{"compound": "Ga_i point defect near the interface of a-Al2O3 on a-InGa3Zn2O8", "system": "1.3 Å into the amorphous InGa3Zn2O8 from interface 1, bonded to 4 O at charge +3, bonded to 1 Ga + 3 O at charge +1", "method": "DFT-HSE06", "remark": "one site in one model; one charge is only metastable; includes a wider rearrangement of the stack; the defect moves or rebonds away from this site; not converged with the cell's size; an unsure charge correction; this method missed its lab check", "transition level above valence band of amorphous InGa3Zn2O8 (+3/+2) [eV]": 4.56, "transition level below conduction band of amorphous InGa3Zn2O8 (+3/+2) [eV]": -1.70, "transition level above valence band of amorphous Al2O3 (+3/+2) [eV]": 4.29, "transition level below conduction band of amorphous Al2O3 (+3/+2) [eV]": 1.15, "transition level above valence band of amorphous InGa3Zn2O8 (+3/+1) [eV]": 3.45, "transition level below conduction band of amorphous InGa3Zn2O8 (+3/+1) [eV]": -0.59}